First-principles data

- film of Al (111) on MgF2 (100): r²SCAN+rVV10 (remark: this method failed a lab check: work of separation) work of interfacial separation 0.22 J m-2